Computed values

Compound	Space group	Functional	Formation energy [eV per atom]
Ga6PAs5	P3m1	MACE-MPA-0+D3(BJ) (machine-learned potential)	-0.33